| Formula | Space group | Theory | Remark | Result |
|---|---|---|---|---|
| Mo3Si4 | I4/mmm | r2SCAN | - | energy above competing phases 250 meV/atom; cohesive energy 5.28 eV/atom; states at Fermi level 0.63 per eV per atom |
| AgCdInPo3 | Cm | r²SCAN+rVV10 | with spin-orbit coupling | energy above competing phases 62 meV/atom |
| TiCoBi | F-43m | r2SCAN | with spin-orbit coupling | energy above competing phases 48 meV/atom |
| Pb2HfZrO6 | R3 | r2SCAN | with spin-orbit coupling | energy above competing phases 41 meV/atom |
| WMn2B4 | Immm | r2SCAN | with spin-orbit coupling | energy above competing phases 44 meV/atom |
| Zr2TiC2 | C2/m | r2SCAN | - | energy above competing phases 43 meV/atom; cohesive energy 7.11 eV/atom; states at Fermi level 0.42 per eV per atom |
| BiAsTeSe2 | R3m | HSE06 | - | energy above competing phases 43 meV/atom |
| NiAs-type NiBi | P6_3/mmc | r2SCAN | with spin-orbit coupling | energy above competing phases 85 meV/atom |